Calculated properties

β-Si3N4 (P63/m), P on Si's site next to interstitial H, charge -1, spin 1/2, about C1 symmetry, nucleus: Si with 4 N at 1.74 to 1.75 Å, 3.0 Å from the atom with the most spin; PBEsol on HSE06 geometries (remark: this charge is never the stable one); net spin within the atom's Voronoi cell: 0.009 electrons
Li2AgSn (F-43m), r2SCAN structure; LAK + Boltzmann transport with a constant mean free path (remark: the same calculation in r2SCAN missed its lab check); Hall carrier density at 295 K from the absolute value of the average Hall coefficient: 2.55 ×10²² cm⁻³; μ_Hall/ℓ (T = 295 K, MFP ℓ in nm): 2.01 cm²/(V s)
the gas-phase dissociative electron attachment e⁻ + Cr(CO)6 → Cr(CO)5⁻ + CO; ωB97M-V//ωB97X-D3(BJ) (remark: not checked against measurements); reaction threshold energy from thermochemistry at 0 K: -0.25 eV
WCoB (Pnma), structure optimized with r2SCAN, axes chosen so that c > a > b; r²SCAN + Boltzmann transport with a constant mean free path (remark: this method missed its lab check; the bands' parts of the mean Hall coefficient nearly cancel, so unequal scattering could change even its sign); ordinary Hall coefficient R0 at 295 K in a weak field parallel to a (negative for electron-like carriers): 5.16 ×10⁻¹⁰ m³/C; 295 K ordinary Hall coeff. (low field, B along b, − for electrons, + for holes): 5.79 ×10⁻¹⁰ m³/C; normal Hall coefficient at 295 K in a weak magnetic field parallel to c (negative for n-type conduction): -9.01 ×10⁻¹⁰ m³/C; direction-averaged ordinary low-field Hall coefficient RH at 295 K (negative for electrons): 0.647 ×10⁻¹⁰ m³/C
H/Si(100)-(2×1) at one H per dimer atom, reaction SiH3(NSi2H6) → SiH3* + NSi2H6* (opening one of the surface's Si-Si bonds), 1.18 nm² of surface per supercell; optB88-vdW//r²SCAN+rVV10 (remark: r2SCAN+rVV10 missed its lab check on barriers); ETS − EIS, with the adsorbed state as initial state (IS): 1.85 eV; TS energy relative to separated reactants: 1.27 eV
gas-phase reaction ZrCl3(OtBu) → ZrCl3 + OtBu; a collision-limit estimate on r²SCAN-D4//PBE0-D3(BJ) (remark: not checked against measurements); upper-limit estimate of log10(k∞ / s⁻¹) at T = 200 °C: -34.4; upper-limit estimate of log10(k∞ / s⁻¹) at T = 300 °C: -25.1; upper-limit estimate of log10(k∞ / s⁻¹) at T = 400 °C: -18.5
amorphous In-Zn oxide (In:Zn = 1:1), Zn atom (with a share of the trapped electrons; neighbours O at 1.99, 2.01 and 2.05 Å; nearest metal Zn at 2.64 Å; 1.55 Å from the defect) at an O vacancy (charge 0; the missing O was bonded to 1 In and 3 Zn; nearest metals Zn at 1.5 Å, Zn at 1.7 Å, Zn at 1.7 Å, Zn at 2.7 Å and In at 3.0 Å); LAK on r²SCAN geometries (remark: such values missed their lab check; a learned potential made the glass; it may ionize in a larger cell; includes a lasting rearrangement of the glass); ⁶⁷Zn quadrupolar coupling constant C_Q: -4.2 MHz; asymmetry ηQ of the quadrupole coupling tensor: 0.77
ZrO2 with the monoclinic P21/c structure and dual cation substitution by In (3.12%) and Ta (3.12%), fully relaxed, single Zr30InTaO64 SQS; HSE (remark: not checked against measurements); average ion-clamped dielectric constant ε∞: 4.52
bare C54-phase TiSi2(001), surface Ti atom (bonded to H and 8 Si, and to Si of the adsorbate; level with the adsorbate-free surface's top heavy atom) beside reacted SiH2I2 (split into SiH2 (on Si and Ti) and 2 × I (on Ti)), areal coverage of 0.64 per square nanometer; RPBE ΔSCF on r²SCAN+rVV10 geometries (remark: its lab check passed, but had no case like this; the thin slab distorts; the surface is metastable, as it has a lower form; other products may be lower); EB(Ti 2p3/2) − EB(substrate Ti 2p3/2): 0.46 eV
Mo at the [1-100](11-21) STGB in hcp Ru (tilt axis [1-100], boundary plane (11-21)), substitutional at the most open Ru site, one solute per 0.84 nm²; r²SCAN (remark: this method missed its lab check); E_seg relative to a substitutional site in bulk Ru (negative if bound): -0.19 eV
Ga (Cmcm), J ∥ [001] on (110), single crystal, Fuchs-Sondheimer-type diffuse surfaces with p = 0; r²SCAN + a Boltzmann size-effect model (remark: not checked against measurements; the lattice has imaginary phonons at 295 K in one or more functionals); square-wire resistivity at 295 K and 5 nm linewidth: 19.2 micro-ohm cm; square-wire resistivity at 295 K and 10 nm linewidth: 13.3 micro-ohm cm; square-wire resistivity at 295 K and 20 nm linewidth: 10.4 micro-ohm cm
gas-phase dissociation SH(NEtMe) → SH + NEtMe; ωB97M-V//ωB97X-D3(BJ) (remark: not checked against measurements); bond dissociation energy (BDE) at 0 K: 2.51 eV
amorphous Ga2O3, Ga atom (neighbours O at 1.76, 1.85 and 1.90 Å; H at 1.56 Å; nearest metal Ga at 3.09 Å; 1.56 Å from the defect) at an O vacancy holding one H (charge +1; as H on metal; the missing O was bonded to 4 Ga; nearest metals Ga at 1.8 Å, Ga at 2.1 Å, Ga at 2.2 Å, Ga at 2.3 Å and Ga at 3.4 Å); HSE06 on r²SCAN geometries (remark: such values missed their lab check; a learned potential made the glass); ⁷¹Ga NMR quadrupolar coupling parameter C_Q: -28.4 MHz; asymmetry ηQ of the quadrupole coupling tensor: 0.34
two-atom system of uncharged V and Ga in free space, lowest electronic state found, head-on collision, vs. center-of-mass energy; scalar-relativistic ωB97M-V (remark: not checked against measurements); internuclear separation at closest approach for E = 1 eV: 1.915 Å; internuclear separation at closest approach for E = 3 eV: 1.772 Å; internuclear separation at closest approach for E = 10 eV: 1.524 Å; internuclear separation at closest approach for E = 30 eV: 1.262 Å; internuclear separation at closest approach for E = 100 eV: 0.990 Å; internuclear separation at closest approach for E = 300 eV: 0.746 Å
rock-salt MgO, substitutional P on the O site, M_tot = 1 μ_B at q = 0, M_tot = 0 μ_B at q = -1; r²SCAN (remark: this method missed its lab check); charge-state transition level (0/-1) referenced to the VBM: 2.49 eV; charge-state transition level (0/-1) under the CBM: 3.20 eV
InGaZnO4 in a low-density amorphous state at 4.75 g/cm³, Ga atom (neighbours O at 1.81, 1.83, 1.94 and 1.97 Å; nearest metal Zn at 2.87 Å), undefected host, quenched structure no. 7; LAK ΔSCF on r²SCAN geometries (remark: not checked against measurements; a learned potential made the glass); core-electron binding energy shift ΔCEBE of Ga 2p from the Ga mean in the defect-free film: 0.33 eV